Computed values

wet-etch step in which H3PO4 in water breaks the Y-O bond of the Y2O3 cluster model Y(OH)2(H2O)-OY(OH)2(H2O), 3 additional explicit waters, etchant concentration 1 mol L⁻¹, via initial coordination of the entering ligand to the metal, not the lowest route located by LC-ωPBE-D3(BJ)/SMD//B3LYP-D4 (remark: this method missed its lab check; rough, as a constrained structure stands in for a saddle; the metal has fewer neighbors than in many solids, so may react far more easily than its film; the metal may hold too few waters; ωB97M-V's barriers on metals are below measured ones; forms with a further bridge, which can be much lower, were left out) => Gibbs free energy barrier at 25 °C (largest rise from the reactants or any preceding minimum) 51.6 kJ/mol
amorphous ternary oxide containing gallium and zinc in a mole ratio of 1 to 2, Ga atom (bonded to 4 O; 2.62 Å from the defect) at interstitial H (charge -1; as a hydroxyl; nearest metals Zn at 2.3 Å, Zn at 2.4 Å, Ga at 2.6 Å, Ga at 2.6 Å and Ga at 2.9 Å) by r²SCAN (remark: such values missed their lab check; a learned potential made the glass; metals trap two of the electrons, and in HSE06 such forms are almost never as stable as charge +1) => quadrupole interaction constant C_Q of the ⁷¹Ga nucleus -10.1 MHz, EFG asymmetry parameter η 0.86
B2 AlNi by PBEsol + Boltzmann transport (remark: the same calculation in r2SCAN missed its lab check) => resistivity due to electron-phonon scattering at 295 K 5.34 μΩ cm, resistivity due to electron-phonon scattering at 373 K 6.97 μΩ cm, resistivity due to electron-phonon scattering at 673 K 13.0 μΩ cm
HfO2 (hafnium oxide) (No. 29), B interstitial, under the most favourable growth conditions for the dopant, Δμ_B = -0.17 eV relative to the elemental phase by r2SCAN with HSE06 band edges (remark: a lower state may be missing; not checked against measurements) => defect formation energy of the +3 charge state for EF at the valence band edge -7.67 eV, defect formation energy of the +2 charge state for EF at the valence band edge -3.31 eV, defect formation energy of the +1 charge state for EF at the valence band edge 0.48 eV, defect formation energy of the 0 charge state for EF at the valence band edge 4.85 eV, defect formation energy of the -1 charge state for EF at the valence band edge 8.95 eV, defect formation energy at mid-gap 1.45 eV
amorphous oxide with a metal composition of In:Ga:Zn = 4:1:1, 12 O atoms (those within 4 Å of the defect) at an O vacancy holding one H (charge +1; as H on metal; the missing O was bonded to 3 In and 1 Zn; nearest metals Zn at 1.9 Å, In at 2.1 Å, In at 2.2 Å, In at 2.4 Å and In at 3.6 Å) by r²SCAN (remark: not checked against measurements; a learned potential made the glass; without the cell's charged background, about 0.2 eV higher per unit of positive charge) => mean O 1s ΔBE (initial state, same atoms, defective minus defect-free) 0.17 eV
bare Ru(0001), surface Ru atom (bonded to H and 9 Ru, and to C of the adsorbate; level with the adsorbate-free surface's top heavy atom; one of 2 alike) beside intact adsorbed MgCp2, coverage 0.99 per nm² by RPBE ΔSCF on r2SCAN+rVV10 geometries (remark: its lab check passed, but had no case like this; partly dissociated, with a bond stretched by over 18%) => Ru 3d5/2 binding energy (referenced to the Fermi level, calibrated to one measured line) 279.72 eV, XPS chemical shift of Ru 3d5/2 from the substrate component -0.28 eV
bilayer HfS2 in antiparallel alignment as it slides from the AbC AcB to the AbC BaC configuration, biaxial strain of -2%, stacking sequence read from the bottom up, capital letters denote anions by optB86b-vdW (remark: the same calculation in r2SCAN+rVV10 missed its lab check; sensitive to the choice of valence shells) => width of a shear stacking boundary according to the Frenkel-Kontorova model 4.89 nm
the asymmetric 35.4° grain boundary (1 -4 1)/(-11 -4 5) (Σ27) in bcc W by RPBE (remark: not checked against measurements) => grain boundary energy 2.52 J/m2
CH3CHCH(ads) → CH3CCH(ads) + H(ads) on Si-terminated CoSi2(111) by rev-vdW-DF2 (remark: this method missed its lab check) => energy barrier for the surface reaction from the adsorbed initial state 0.99 eV
interstitial H near the interface of Si3N4 on the polar faces of Al0.25Ga0.75N, 5.4 Å into the amorphous Si3N4 from interface 2, the N face, (000-1), of Al0.25Ga0.75N against Si3N4, bonded to 1 N at charge +1, bonded to 1 Si at charge -1 by TASK (remark: one site in one model; shallow levels aren't counted) => thermodynamically stable charge state for EF at the Al0.25Ga0.75N valence band maximum 1 e, thermodynamically stable charge state at EF = E_CBM in Al0.25Ga0.75N -1 e
HfZrO4 (Pc), C on O's site next to interstitial H, an ordered alloy, in its lowest form at each charge by r²SCAN (remark: not checked against measurements) => relaxation volume for q = +1, EF at the VBM 6.6 Å³, charge-state +1 relaxation volume, Fermi level pinned to the conduction band edge 8.7 Å³, rate of change of the formation energy with equibiaxial tensile strain in (001), charge +1, Fermi level at the top of the valence band -93 meV/%, strain sensitivity of the charged-state formation energy at the VBM, q = +1, uniaxial tensile stress along [100], signed per unit tensile strain 9 meV/%
the aqueous cleavage of the Si-O bond of Si(CH3)2F-OSiH3 (a cluster model of a low-k organosilicate) by HF, 3 further explicit waters, etchant at 1 mol/L, associative path by PBE0-D3(BJ)/SMD//B3LYP-D4 (remark: this method missed its lab check; the change with temperature is unreliable) => log10 of the per-bond transition state theory rate in s⁻¹ at 80 °C in 1 M etchant 0.9